Simulation summary

Task: estimate the optB88-vdW result for VIr3 in Pm-3m.
Answer: enthalpy of formation -0.5 eV/atom